bare C54-TiSi₂(001) surface relative to amorphous HfO₂ (OH density 6.7 nm⁻²), initial uptake of MoO2Cl2 after the inhibitor pyridine (100 Pa; a layer with a one-molecule gap in each cell wherever it stays), at 10 Pa precursor by transition-state theory on optB88-vdW//r²SCAN+rVV10 (no better than guessing on published processes) (remark: r2SCAN+rVV10 missed its lab check on sticking probabilities; first steps on ideal surfaces, not a film's selectivity; one patch of a glass that a learned potential made; the slab has a lower form; this approach missed its lab check on selectivity; uptake on TiSi2(001) is rough) → base-10 logarithm of the TiSi₂(001)-to-HfO₂ uptake rate ratio at 250 °C 0.0, base-10 logarithm of the TiSi₂(001)-to-HfO₂ uptake rate ratio at 400 °C 0.0, base-10 logarithm of the TiSi₂(001)-to-HfO₂ uptake rate ratio at 550 °C 0.1